When ZrO$_2$:La,Mo (6.25 and 3.12 cat%, respectively) in the monoclinic P21/c phase (stress-free, one quasi-random Zr29La2MoO64 cell) is calculated with PBEsol (remark: not checked against measurements), the shortest cell edge in the pseudocubic setting is 5.162 Å, the second-longest pseudocubic lattice parameter is 5.240 Å and the longest pseudocubic axis is 5.323 Å.
We ran r²SCAN on monoclinic (P21/c) HfO2 with Sc on 6.25% of the cation sites and compensating vacancies on 1.56% of the O sites (stress-free, one quasi-random Hf30Sc2O63 cell) (remark: not checked against measurements) and found that its shortest cell edge in the pseudocubic setting is 5.121 Å, its second-longest pseudocubic lattice parameter is 5.175 Å and its longest pseudocubic axis is 5.292 Å.
We ran r²SCAN on the monoclinic polymorph of Hf$_{0.5}$Zr$_{0.5}$O$_2$ (space group P21/c) (clamped to the polar phase's (001) plane at 0% biaxial strain, in its own lowest orientation, one quasi-random Hf16Zr16O64 cell) (remark: not checked against measurements) and found that its shortest cell edge in the pseudocubic setting is 5.051 Å, its second-longest pseudocubic lattice parameter is 5.267 Å and its longest pseudocubic axis is 5.294 Å.
We ran r²SCAN on non-polar orthorhombic HfO$_2$ (space group Pbcn) doped with 3.12 cat.% Pb and charge-balanced by oxygen vacancies on 1.56% of oxygen sites (stress-free, one quasi-random Hf31PbO63 cell) (remark: not checked against measurements) and found that its shortest cell edge in the pseudocubic setting is 4.914 Å, its second-longest pseudocubic lattice parameter is 5.229 Å and its longest pseudocubic axis is 5.736 Å.
When monoclinic (P21/c) ZrO2 with Lu on 12.5% of the cation sites and Ta on 12.5% of the cation sites (stress-free, one quasi-random Zr24Lu4Ta4O64 cell) is calculated with PBEsol (remark: not checked against measurements), the shortest cell edge in the pseudocubic setting is 5.123 Å, the second-longest pseudocubic lattice parameter is 5.212 Å and the longest pseudocubic axis is 5.288 Å.
When monoclinic (P21/c) ZrO2 with Y on 12.5% of the cation sites, Si on 6.25% of the cation sites and compensating vacancies on 3.12% of the O sites (stress-free, one quasi-random Zr26Y4Si2O62 cell) is calculated with r2SCAN+rVV10 (remark: not checked against measurements; the monoclinic phase is strongly distorted), the shortest cell edge in the pseudocubic setting is 5.166 Å, the second-longest pseudocubic lattice parameter is 5.191 Å and the longest pseudocubic axis is 5.379 Å.
When antipolar orthorhombic (Pbca) Hf$_{0.5}$Zr$_{0.5}$O$_2$ with Sc on 6.25% of cation sites, compensating vacancies on 1.56% and uncompensated vacancies on 1.56% of O sites (stress-free, one quasi-random Hf15Zr15Sc2O62 cell) is calculated with r²SCAN (remark: not checked against measurements), the shortest cell edge in the pseudocubic setting is 5.028 Å, the second-longest pseudocubic lattice parameter is 5.080 Å and the longest pseudocubic axis is 5.240 Å.
We ran r2SCAN+rVV10 on Gd-doped m-HfO$_2$ (P21/c), 6.25 cat% Gd, with 1.56% compensating O vacancies (clamped to the polar phase's (001) plane at +3% biaxial strain, in its own lowest orientation, one quasi-random Hf30Gd2O63 cell) (remark: not checked against measurements) and found that its shortest cell edge in the pseudocubic setting is 5.111 Å, its second-longest pseudocubic lattice parameter is 5.187 Å and its longest pseudocubic axis is 5.408 Å.
We ran r2SCAN+rVV10 on Ga+Nb co-substituted ZrO$_2$ with the tetragonal P42/nmc structure (cation-site fractions: 3.12% Ga, 3.12% Nb) (stress-free, one quasi-random Zr30GaNbO64 cell) (remark: not checked against measurements) and found that its shortest cell edge in the pseudocubic setting is 5.072 Å, its second-longest pseudocubic lattice parameter is 5.075 Å and its longest pseudocubic axis is 5.206 Å.
We ran LDA on antipolar orthorhombic (Pbca) HfO2 with La on 3.12% of the cation sites and Ta on 3.12% of the cation sites (stress-free, one quasi-random Hf30LaTaO64 cell) (remark: not checked against measurements) and found that its shortest cell edge in the pseudocubic setting is 4.967 Å, its second-longest pseudocubic lattice parameter is 5.017 Å and its longest pseudocubic axis is 5.187 Å.
When the antipolar Pbca phase of Hf$_{0.5}$Zr$_{0.5}$O$_2$ with La substituted on 6.25% of the cation sites and 1.56% of the O sites vacant for charge compensation (clamped to the polar phase's (111) plane at -1% biaxial strain, in its own lowest orientation, one quasi-random Hf15Zr15La2O63 cell) is calculated with r2SCAN+rVV10 (remark: not checked against measurements), the shortest cell edge in the pseudocubic setting is 5.023 Å, the second-longest pseudocubic lattice parameter is 5.085 Å and the longest pseudocubic axis is 5.253 Å.
When tetragonal ZrO$_2$ (P42/nmc) (stress-free) is calculated with r²SCAN, the shortest cell edge in the pseudocubic setting is 5.092 Å, the second-longest pseudocubic lattice parameter is 5.093 Å and the longest pseudocubic axis is 5.227 Å.